Computed values

When the band of the Si-O stretch of OH bonded to Si (mixed with the motion of the slab's own bonds; the lower in wavenumber of 2 such; one mode per cell) at the reacting site before the step Hf-O-H* + SiMe3(NMe2) → Hf-O-SiMe3* + HNMe2 (earlier: HfCl4 binds at O-H and loses Cl as HCl, then H2O replaces the grafted group's Cl with OH, releasing HCl (three times)) on α-cristobalite SiO2(101) with 4.9 single silanols per nm² (1.6 nm² cell) is calculated with PBEsol (remark: not checked against measurements; rough, from few k-points), the per-cell infrared absorption intensity summed over x and y in the surface plane is 160 km/mol.